Simulation summary

[r2SCAN+rVV10] trigonal La2O3(0001)/tetragonal Mo2N(101) (remark: this method missed its lab check): bulk static dielectric constant of the film material along the film normal = 24.9, bulk-crystal electronic permittivity of the film material in the film's out-of-plane direction = 4.42
[r2SCAN+rVV10] R-3m Sb2Te3(0001) on R-3m Sr2NBr(10-11): separation work = 0.33 J/m^2, minimum distance across the interface d_min = 3.34 Å, interfacial dipole = 1.13 eV
[r2SCAN with HSE06 band edges] K/GaP(110) contact (remark: this method failed a lab check: a barrier's change between two contacts on one III–V crystal; this method failed a lab check: a barrier's change between two nitrides or other such compounds on Si or Ge): n-SBH = 1.26 eV, p-SBH = 0.98 eV
[r2SCAN+rVV10 with HSE06 band edges] cubic Ag(100) on top of orthorhombic RuGa2(111) (remark: this method failed a lab check: a barrier's change between two metals on one substrate): n-SBH = 0.94 eV, p-SBH = -0.35 eV
[r2SCAN+rVV10 with HSE06 band edges] cubic InSb(110) grown on orthorhombic GdScO3(001) (remark: 4f levels left out): valence band offset of InSb with respect to GdScO3 = 2.89 eV, conduction band offset of InSb with respect to GdScO3 = -3.30 eV
[r2SCAN+rVV10 with HSE06 band edges] I-42d CuGaSe2(110) on F-43m CuBr(110) (remark: this method missed its lab check): valence band offset of CuGaSe2 with respect to CuBr = 0.26 eV, conduction band offset of CuGaSe2 with respect to CuBr = -0.56 eV
[r2SCAN with HSE06 band edges] NbSi2 on O-terminated diamond(111) (remark: this method failed its lab check): n-SBH = 2.81 eV, p-SBH = 2.48 eV
[r2SCAN with hybrid band edges] amorphous Ti0.6Si0.4O1.71N0.19/4H-SiC gate stack (remark: a learned potential made the glass): valence band offset (barrier for holes) = 1.961 eV